Crystal	Symmetry	System	Functional	Remark	Result
bare TiN(100)	-	C atom (in C5H5Ni; bonded to H, 2 C and Ni; one of 5 alike) of reacted NiCp2 (split into C5H5Ni (on N) and C5H5 (on Ti)), coverage 0.86 per nm²	RPBE ΔSCF on r2SCAN+rVV10 geometries	not checked against measurements; other products may be lower	core-level C 1s binding-energy shift (relative to C bonded to 4 H in gaseous CH4, after adding the adsorbate-free surface's work function) -3.37 eV
In-Ga-O in the amorphous phase (In:Ga at. ratio 2:1)	-	O atom (bonded to 2 In and 1 Ga; 2.90 Å from the defect) at interstitial H (charge +1; as a hydroxyl; nearest metals Ga at 2.3 Å, In at 2.4 Å, Ga at 2.6 Å, In at 3.0 Å and In at 3.4 Å)	LAK on r2SCAN geometries	such values missed their lab check; a learned potential made the glass	quadrupole coupling C_Q of ¹⁷O 5.27 MHz
Ti5Si3	P6_3/mcm	germanium on the titanium site, most stable of the symmetry-inequivalent sites, chemical-potential limits from the pure elements or the onset of spontaneous vacancies, other compounds neglected	optB86b-vdW on r2SCAN geometries	not checked against measurements	solution energy (Ti-rich, Ge from bulk Ge) 2.07 eV; solution energy (Si-rich, Ge from bulk Ge) 0.83 eV
Si2N2O	Cmc21	Al on Si's site next to B on Si's site, charge +1, spin 3/2, about C1 symmetry, nucleus: N with 1 B at 1.66 Å and 2 Si at 1.81 to 1.82 Å, 2.58 Å from the atom with the most spin	HSE06	-	net p spin on the atom (in its PAW sphere) 0.514 electrons
Si dangling bond back-bonded to two Si and one O near the Al2O3/Si(001) interface	-	0.6 Å into the Si from interface 1, the upper (001) face of Si against Al2O3, total charge 0, reaction: Si-H + NH3 → Si-NH2 + H2	HISS + transition-state theory with a kT/h prefactor	one path at one site in one model; the bonds that change differ from those named; the products have a lower arrangement; not checked against measurements	log10 of the zero-point-corrected reverse rate per second (at 125 °C) 4.6; log10 of the zero-point-corrected reverse rate per second (at 400 °C) 8.2
adsorbed N2O on Ru(0001) with preadsorbed CH2CHCHCH2 at 2.0 per nm²	-	supercell area of 1.02 nm²	r2SCAN+rVV10//rev-vdW-DF2	the same calculation in rev-vdW-DF2 missed its lab check on clean surfaces	adsorption energy (negative if bound) -1.67 eV
amorphous-phase In2O3	-	In atom (neighbours O at 2.10, 2.10, 2.31, 2.32 and 2.48 Å; H at 1.85 Å; nearest metal In at 3.25 Å; 1.85 Å from the defect) at an O vacancy holding one H (charge +1; as H on metal; the missing O was bonded to 4 In; nearest metals In at 2.3 Å, In at 2.4 Å, In at 2.5 Å, In at 2.5 Å and In at 3.0 Å)	r2SCAN	such values missed their lab check, which had only other elements; a learned potential made the glass; the sign means little, as η is near 1	quadrupole coupling C_Q of ¹¹⁵In 262 MHz; field-gradient asymmetry η 0.90
cubic Sc2O3	Ia-3	fluorine–vacancy defect pair (F_O–V_O), in the lowest-energy configuration along its migration path	PBEsol	a rival form or path lies close; not checked against measurements	lowest principal value of the elastic dipole (positive if it expands the crystal) (charge +1, Fermi level at the valence band top) -0.4 eV; middle principal value of the elastic dipole (positive if it expands the crystal) (charge +1, Fermi level at the valence band top) 1.4 eV; highest principal value of the elastic dipole (positive if it expands the crystal) (charge +1, Fermi level at the valence band top) 2.1 eV
non-crystalline In–Ga–Zn oxide with [In]:[Ga]:[Zn] = 1:4:1	-	Ga atom (bonded to 4 O at 1.82 to 1.94 Å), quenched, defect-free, sample ID 8	r2SCAN with semicore states	such values missed their lab check; a learned potential made the glass	quadrupole coupling C_Q of ⁷¹Ga 23.0 MHz
elementary step H2* → 2 H* on the Ni/Si-terminated (111) surface of NiSi bearing 6.9 preadsorbed Cl per nm²	-	supercell area of 1.16 nm²	RPBE//rev-vdW-DF2	DFT didn't follow the whole path; it binds differently on the clean surface	energy of the transition state less that on the clean surface, both relative to the gas 0.53 eV
clean Co(0001)	-	ordered monolayer of the carboxylic acid C19H38O2 (R-COOH → RCOO* + ½ H2, R = octadecyl), 4.76 × 10¹⁴ molecules/cm², 1 per cell	rev-vdW-DF2	not checked against measurements	reaction energy per molecule (from the uncoated surface and the gas, negative if favourable) -2.48 eV; reaction energy per area (from the uncoated surface and the gas, negative if favourable) -11.8 eV/nm²; work function of the uncoated surface 5.23 eV
α-quartz SiO2(10-10) with 7.6 vicinal silanols per nm², after replacing 7.6 OH per nm² by F	-	reaction OH(surface) + HF(g) → F(surface) + H2O(g), 1.31 nm² supercell	rev-vdW-DF2//r2SCAN+rVV10	not checked against measurements	mean reaction energy (from zero up to this coverage) -0.19 eV; mean reaction energy (from 5.4 per nm² up to this coverage) -0.23 eV
reaction MoI4(g) + 12 SiHCl3(g) → MoSi2(s) + 6 SiCl4(g) + 4 SiCl3I(g) + 6 H2(g)	-	-	r2SCAN+rVV10//rev-vdW-DF2	this method missed its lab check, putting depositions too far uphill	electronic reaction energy -2.55 eV; reaction free energy with each gas at 1 bar (200 °C) -3.45 eV; reaction free energy with each gas at 1 bar (300 °C) -3.59 eV; reaction free energy with each gas at 1 bar (400 °C) -3.73 eV
In-Zn-O in the amorphous phase (In:Zn at. ratio 1:1)	-	O atom (bonded to 1 In and 3 Zn; to 1 In and 2 Zn without the defect; 3.44 Å from the defect) at interstitial H (charge -1; as a hydroxyl; nearest metals Zn at 2.5 Å, In at 2.6 Å, In at 2.8 Å, Zn at 2.8 Å and In at 3.5 Å)	r2SCAN	not checked against measurements; a learned potential made the glass; it may ionize in a larger cell; metals trap two of the electrons, and in HSE06 such forms are almost never as stable as charge +1; includes a lasting rearrangement of the glass; without the cell's charged background, about 0.2 eV higher per unit of positive charge; with the core hole its sign may differ	initial-state O 1s binding-energy shift (relative to its element's mean in the defect-free film) 0.31 eV; initial-state O 1s binding-energy shift (relative to the same atom without the defect) 0.52 eV
H2O(ad) → OH(ad) + H(ad) on Cp/Ir(111) (Cp precoverage 1.9 × 10¹⁴ cm⁻²)	-	supercell area of 1.61 nm²	harmonic transition-state theory on rev-vdW-DF2	this method missed its lab check on clean surfaces' barriers; the layer has a lower arrangement that the search missed; counts from the reactant's rearranged layer; the top may be too high, as its layer is in a higher form than the reactant's	log10 of the backward rate constant in s⁻¹ (300 °C, per site at unit coverages) 6.5; log10 of the reaction probability per collision from the gas (300 °C, if the layer doesn't block it) -5.2
HfZrO4	Pc	yttrium–vacancy defect pair (Y_Zr–V_O), polar orthorhombic phase, Hf and Zr in alternate (001) planes, charge 0, spin 1/2, on the O site with 1 Hf and 2 Zr at a mean 2.11 Å, about C1 symmetry, nucleus: O with 2 Zr at 2.06 to 2.28 Å and 2 Hf at 2.13 to 2.25 Å, 5.48 Å from the atom with the most spin	r2SCAN on HSE06 geometries	in a test radical the isotropic part was over 25% off the all-electron value	isotropic ¹⁷O hyperfine coupling a -10.2 MHz; axial ¹⁷O hyperfine coupling b (A∥ = a + 2b) -1.79 MHz